{"compound": "Zn₂BeS₂Se", "space_group": "Imm2, orthorhombic", "method": "GGA-PBEsol", "me* [m_0]": 0.20}
{"compound": "Zr₂HfCo₆Si₆", "space_group": "C2/m, monoclinic", "system": "+1.5% [100] uniaxial strain", "method": "MS2", "electronic DOS in a window of about ±0.4 eV centered on the Fermi energy [states/eV per atom]": 0.427, "E_strain [meV per atom]": 2.695, "uniaxial tensile stress (negative in compression) [GPa]": 4.506}
{"compound": "HgZnSn2O6", "space_group": "R3", "method": "PET-OMAD-S (machine-learned potential)", "mean atomic volume [Å³/atom]": 12.3}
{"compound": "In₂CuAgSe₄", "space_group": "I4̄, tetragonal", "method": "GGA-PBEsol", "formation energy [eV atom⁻¹]": -0.39}
{"compound": "VTaC₂", "space_group": "P4/mmm, tetragonal", "system": "at the lattice parameters of TaNbC₂", "method": "GGA-PBE", "θD from the mean sound velocity [K]": 609.8}
{"compound": "Sn₂ZnCdO₆", "space_group": "R3, rhombohedral", "system": "+3% shear, axes [112̄0] and [0001]", "method": "GGA-PBE", "remark": "doubtful", "mh* (harmonic average over directions) [m_0]": 2.340}
{"compound": "Nb₄TaZrN₆", "space_group": "P3m1, trigonal", "method": "GGA-PBE", "formation energy [eV atom⁻¹]": -1.20}
{"compound": "Pb₄S₃Se", "space_group": "R3̄m, rhombohedral", "system": "-1.6% [0001] uniaxial strain", "method": "LDA", "mean atomic volume [Å³/atom]": 25.0}